Calculated properties

According to RPBE//r2SCAN+rVV10, an inhibitor layer of ethanethiol (bound by EtSH → C2H5S* + ½ H2) on W (110), bare (lateral cell area: 1.48 nm²) (remark: r2SCAN+rVV10 missed its lab check on layers' densities and losses) has a reaction energy per added molecule (from 0 to 0.7 per nm²) of -1.71 eV, a reaction energy per added molecule (from 0.7 to 1.3 per nm²) of -1.65 eV, a reaction energy per added molecule (from 1.3 to 2 per nm²) of -1.65 eV, a reaction energy per added molecule (from 2 to 2.7 per nm²) of -1.53 eV, a reaction energy per added molecule (from 2.7 to 4 per nm²) of -1.18 eV and a reaction energy per added molecule (from 4 to 4.7 per nm²) of -1.16 eV. According to rev-vdW-DF2, one C atom filling a monovacancy 5.2 Å beneath the Rh(110) surface (structural relaxation displaces carbon from the site) (remark: this method missed its lab check on pure metals) has a substitution energy (C taken from gaseous CH4 minus 2 H2, Rh returned to solid Rh) of 3.36 eV.